Simulation summary

According to GGA-PBEsol, CdZn3S3Se (R3m, No. 160) (uniaxially strained by -0.5% along [0001]) has an average Poisson strain of 0.133 %. According to LDA, ReW2O9 (P-3m1, No. 164) (uniaxially strained by -1% along [11-20]) has an average Poisson strain of 0.357 %. According to r²SCAN, Ta2Al3C4 (P63/mmc, No. 194) (uniaxially strained by +2% along [1-100]) has an average Poisson strain of -0.506 %. According to GGA-PBEsol, KCoF3 (potassium cobalt fluoride) (P4/mmm, No. 123) (uniaxially strained by +1.6% along [110]) has an average Poisson strain of -0.513 %. According to r²SCAN, Ta3AlC2 (P63/mmc) (-0.75% uniaxial strain along [0001]) has an average Poisson strain of 0.173 %. At the GGA-PBEsol level, HfCo2Si (P4/mmm, No. 123) (uniaxially strained by -1% along [110]) shows an average Poisson strain of 0.331 %. According to GGA-PBEsol, Mg2ZnCdO4 (P-4m2, No. 115) (uniaxially strained by +2% along [110]) has an average Poisson strain of -0.862 %. According to GGA-PBEsol, Sc2InAl2N5 (R-3m, No. 166) (uniaxially strained by +2% along [0001]) has an average Poisson strain of -0.330 %. At the r²SCAN level, GeScSbSe2Te2 (I-4m2, No. 119) (uniaxially strained by +1.2% along [001]) shows an average Poisson strain of -0.096 %. According to GGA-PBEsol, Li2NbBiO6 (R-3) (+1.5% uniaxial strain along [0001]) has an average Poisson strain of -0.477 %. At the GGA-PBE level, BeZnO2 (P3m1, No. 156) (uniaxially strained by -0.5% along [1-100]) shows an average Poisson strain of 0.143 %. According to GGA-PBE, ZrNbCN (P4mm) (+3% uniaxial strain along [001]) has an average Poisson strain of -0.493 %. At the GGA-PBE level, SnO2 (tin dioxide) (I4/m, No. 87) (uniaxially strained by -0.8% along [001]) shows an average Poisson strain of 0.258 %. According to GGA-PBEsol, Sr2GaTaO6 (I4/m) (-1% uniaxial strain along [001]) has an average Poisson strain of 0.341 %. At the GGA-PBEsol level, Ni2Zn2SbAs (P4mm, No. 99) (uniaxially strained by -0.5% along [001]) shows an average Poisson strain of 0.170 %. According to GGA-PBEsol, NiAgCu4Al2 (R3m, No. 160) (uniaxially strained by -1.6% along [11-20]) has an average Poisson strain of 0.869 %.